r2SCAN run on Cu2HgSiSeS3 (space group Cm) finished: bulk modulus = 76 GPa
HSE06 run on SrCaLaBiO₆ (space group Pc, #7) finished: volume = 14.8 Å³/atom
r2SCAN run on K₃NO₄ (space group Pnma, #62) finished: electronic permittivity by r2SCAN = 2.42
PBEsol run on Bi4Sb3Te (space group Pm) finished: phonon-limited resistivity at 300 K = 27.4 μΩ cm